Computed values

1. Cl<sub>4</sub>CsRb<sub>2</sub>Tl [P2/m]: AK13 (remark: doubtful) mean electron effective mass 1.89 electron masses
2. MnCo2Sn3 [Cmmm]: r²SCAN lattice constant a 5.512 Å, lattice constant b 8.849 Å, lattice constant c 4.363 Å, density 8.255 g/cm³, mean distance to the nearest neighbour 2.622 Å
3. AgAlBrCl<sub>3</sub> [P1]: r2SCAN+D3(BJ)-ATM (remark: doubtful: it includes the strain energy of another functional's geometry) formation energy -1.38 eV per atom
4. Cl<sub>6</sub>In<sub>2</sub>PbZn [R3]: WC (remark: doubtful: it includes the strain energy of another functional's geometry) formation energy -0.96 eV per atom
5. AlAuGaMg<sub>4</sub>Pt<sub>3</sub> [P1]: PET-OMat-S (machine-learned potential) volume 18.1 Å³ per atom
6. cubic Hf<sub>3</sub>N<sub>4</sub> [I-43d], -1.5% uniaxial deformation along [110]: r²SCAN static dielectric constant 39.9 [measured: Hf3N4 (amorphous): static permittivity 30 (film, grown by atomic layer deposition)]
7. As<sub>2</sub>Ba<sub>2</sub>Mg<sub>2</sub>O [P6<sub>3</sub>/mmc], constrained to the Ba<sub>2</sub>Mg<sub>2</sub>Sb<sub>2</sub>O lattice: r2SCAN+D4 computed band gap 1.42 eV
8. Mg2SnSiP4 [I-4]: LDA (remark: doubtful: it includes the strain energy of another functional's geometry) formation energy -0.36 eV per atom